Task: estimate the r2SCAN+SOC result for tetragonal PdO (P42/mmc) (remark: The undoped crystal's own electrons and holes change the coefficient by 10 μV/K or more up to 10²¹ per cm³ at 300 K, up to 10²¹ at 600 K and up to 10²¹ at 900 K, and the second set's often at heavier doping and lower temperature too. Those values hang on the overlap, and on giving electrons and holes the same relaxation time. r2SCAN can close a real gap).
Answer: intrinsic Saa(300 K) 25 μV/K, intrinsic Saa(600 K) 49 μV/K, intrinsic Saa(900 K) 63 μV/K, Sc (undoped, 300 K) -8 μV/K, Sc (undoped, 600 K) -46 μV/K and Sc (undoped, 900 K) -70 μV/K

Q: What does r²SCAN give for Li2CdSiS4 (Pmn2_1) (at a temperature of 300 K)?
A: The cubic anharmonic force as a percentage of the harmonic force at classical thermal displacements is 20, the percentage contribution of four-phonon processes to the scattering of heat-carrying phonons is 10 and the coherence contribution to lattice thermal conductivity in percent is 2.

Q: What does r2SCAN+U give for Ca2MnTiO6 (P2_1/c) (at a temperature of 300 K)?
A: The frequency below which phonons contribute 50% of κL is 94 cm-1 and the frequency below which phonons contribute 90% of κL is 300 cm-1.

Task: estimate the r2SCAN+U result for Ba3MnSb2O9 (P-3m1) (at a temperature of 600 K).
Answer: cubic anharmonic force as a percentage of the harmonic force at classical thermal displacements 23, percentage contribution of four-phonon processes to the scattering of heat-carrying phonons 13 and coherence contribution to lattice thermal conductivity in percent 22